Calculated properties

[r²SCAN+U] manganese chromium oxide (Mn3CrO6) in P1: shear modulus μ = 82.4 GPa, Young modulus = 216 GPa, Poisson's ratio ν = 0.31, density = 5.10 g/cm^3, modulus of hydrostatic compression = 187 GPa, elastic anisotropy (universal index) = 0.20
[r²SCAN+rVV10] C12H8CdN2O3S2 in P-1: shear modulus μ = 9.2 GPa, Young modulus = 24.1 GPa, Poisson's ratio ν = 0.31, density = 2.27 g/cm^3, modulus of hydrostatic compression = 21.1 GPa, elastic anisotropy (universal index) = 2.5
[r²SCAN+rVV10] Ba3OTe2 in Pnma: shear modulus μ = 18.0 GPa, Young modulus = 45.5 GPa, Poisson's ratio ν = 0.26, density = 5.20 g/cm^3, modulus of hydrostatic compression = 31.5 GPa, elastic anisotropy (universal index) = 0.29
[r2SCAN] palladium platinum silicide (PdPtSi) in P-62m: shear modulus μ = 55.2 GPa, Young modulus = 152 GPa, Poisson's ratio ν = 0.38, density = 12.7 g/cm^3, modulus of hydrostatic compression = 208 GPa, elastic anisotropy (universal index) = 1.2
[r2SCAN] La2CoRu2 intermetallic in Immm: shear modulus μ = 10.9 GPa, Young modulus = 31.6 GPa, Poisson's ratio ν = 0.44, density = 8.50 g/cm^3, modulus of hydrostatic compression = 94.7 GPa, elastic anisotropy (universal index) = 7.9
[r2SCAN] Sr2AgIrO6 in P-1: shear modulus μ = 27.4 GPa, Young modulus = 75.2 GPa, Poisson's ratio ν = 0.37, density = 6.91 g/cm^3, modulus of hydrostatic compression = 92.2 GPa, elastic anisotropy (universal index) = 3.3
[r2SCAN] MgZrAu2Zn2 in P-3m1: shear modulus μ = 40.6 GPa, Young modulus = 107 GPa, Poisson's ratio ν = 0.32, density = 10.1 g/cm^3, modulus of hydrostatic compression = 95.9 GPa, elastic anisotropy (universal index) = 0.64
[r2SCAN] LaNi3Pt2 in Cmmm: shear modulus μ = 73.1 GPa, Young modulus = 192 GPa, Poisson's ratio ν = 0.31, density = 12.3 g/cm^3, modulus of hydrostatic compression = 168 GPa, elastic anisotropy (universal index) = 0.10
[r²SCAN+rVV10] barium manganese sulfide (Ba2MnS3) in Pnma: shear modulus μ = 27.6 GPa, Young modulus = 69.6 GPa, Poisson's ratio ν = 0.26, density = 4.39 g/cm^3, modulus of hydrostatic compression = 48.1 GPa, elastic anisotropy (universal index) = 0.16
[r2SCAN] Zr2IrAu intermetallic in Amm2: shear modulus μ = 51.0 GPa, Young modulus = 139 GPa, Poisson's ratio ν = 0.36, density = 12.3 g/cm^3, modulus of hydrostatic compression = 158 GPa, elastic anisotropy (universal index) = 2.5
[r2SCAN] NbNiAuAl intermetallic in P4mm: shear modulus μ = 58.2 GPa, Young modulus = 158 GPa, Poisson's ratio ν = 0.35, density = 10.6 g/cm^3, modulus of hydrostatic compression = 179 GPa, elastic anisotropy (universal index) = 1.7
[r2SCAN] La2PdPt intermetallic in Amm2: shear modulus μ = 20.3 GPa, Young modulus = 56.2 GPa, Poisson's ratio ν = 0.38, density = 9.46 g/cm^3, modulus of hydrostatic compression = 79.8 GPa, elastic anisotropy (universal index) = 0.63
[r²SCAN+rVV10] calcium scandium selenide (CaSc2Se4) in P2/m: shear modulus μ = 35.2 GPa, Young modulus = 86.3 GPa, Poisson's ratio ν = 0.22, density = 4.22 g/cm^3, modulus of hydrostatic compression = 51.4 GPa, elastic anisotropy (universal index) = 0.45
[r²SCAN+rVV10] C2HAgN4O2 in P21/c: shear modulus μ = 9.2 GPa, Young modulus = 24.9 GPa, Poisson's ratio ν = 0.35, density = 3.38 g/cm^3, modulus of hydrostatic compression = 23.7 GPa, elastic anisotropy (universal index) = 4.0
[r²SCAN+rVV10] Ca6N2Te3 in R-3c: shear modulus μ = 35.4 GPa, Young modulus = 86.4 GPa, Poisson's ratio ν = 0.22, density = 4.00 g/cm^3, modulus of hydrostatic compression = 51.6 GPa, elastic anisotropy (universal index) = 0.25
[r2SCAN] LaIrGa intermetallic in Pnma: shear modulus μ = 20.5 GPa, Young modulus = 57.8 GPa, Poisson's ratio ν = 0.41, density = 10.6 g/cm^3, modulus of hydrostatic compression = 109 GPa, elastic anisotropy (universal index) = 2.6
[r2SCAN] CaScAu4Zn2 in R-3m: shear modulus μ = 23.1 GPa, Young modulus = 62.7 GPa, Poisson's ratio ν = 0.36, density = 11 g/cm^3, modulus of hydrostatic compression = 65.0 GPa, elastic anisotropy (universal index) = 2.5
[r2SCAN] Nd3Si2O8Cl in Pnma: shear modulus μ = 51.8 GPa, Young modulus = 136 GPa, Poisson's ratio ν = 0.31, density = 5.27 g/cm^3, modulus of hydrostatic compression = 118 GPa, elastic anisotropy (universal index) = 1.2
[r2SCAN] titanium niobium carbide (Ti2NbC3) in Pnma: shear modulus μ = 211 GPa, Young modulus = 506 GPa, Poisson's ratio ν = 0.20, density = 5.90 g/cm^3, modulus of hydrostatic compression = 281 GPa, elastic anisotropy (universal index) = 0.02
[r2SCAN] SrAu2Zn4 intermetallic in P42/mnm: shear modulus μ = 18.3 GPa, Young modulus = 51.2 GPa, Poisson's ratio ν = 0.39, density = 9.43 g/cm^3, modulus of hydrostatic compression = 79.2 GPa, elastic anisotropy (universal index) = 2.6
[r2SCAN] yttrium gold germanide (Y2Au3Ge) in Pmm2: shear modulus μ = 37.7 GPa, Young modulus = 101 GPa, Poisson's ratio ν = 0.34, density = 11 g/cm^3, modulus of hydrostatic compression = 94.4 GPa, elastic anisotropy (universal index) = 0.54
[r2SCAN] Ni4Cu4Ga intermetallic in I4/mmm: shear modulus μ = 74.4 GPa, Young modulus = 196 GPa, Poisson's ratio ν = 0.32, density = 9.23 g/cm^3, modulus of hydrostatic compression = 180 GPa, elastic anisotropy (universal index) = 1.3
[r2SCAN] europium magnesium silicide (EuMgSi) in Pnma: shear modulus μ = 36.8 GPa, Young modulus = 88.6 GPa, Poisson's ratio ν = 0.21, density = 4.76 g/cm^3, modulus of hydrostatic compression = 49.6 GPa, elastic anisotropy (universal index) = 0.60
[r²SCAN+rVV10] C12H12CuN2O6S in C2/c: shear modulus μ = 7.6 GPa, Young modulus = 20.4 GPa, Poisson's ratio ν = 0.34, density = 1.91 g/cm^3, modulus of hydrostatic compression = 18.2 GPa, elastic anisotropy (universal index) = 9.7